{"formula": "B19 TiPt", "sg": "Pmma", "case": "(100) surface, 6.9 Å film", "xc": "DFT (LDA)", "D(E) averaged from about 0.2 eV below to about 0.2 eV above EF [states/eV per atom]": 1.275}
{"formula": "Ru5NbTi4(101) surface", "sg": "P4/m, No. 83", "case": "d_slab = 8.4 Å", "xc": "DFT-PBEsol", "surface energy [J/m²]": 3.06}
{"formula": "SiPb", "sg": "P63mc", "case": "Ge substituting for Pb, 1 in 18", "xc": "revTPSS", "remark": "doubtful: it includes the strain energy of another functional's geometry", "ΔE_sub [eV]": -0.77}
{"formula": "CaMgSi", "sg": "Pnma", "case": "neutral Mg vacancy, 24-atom cell, from the pure elements", "xc": "PBEsol+D3(BJ)", "remark": "doubtful: it includes the strain energy of another functional's geometry", "energy of formation [eV]": 2.24}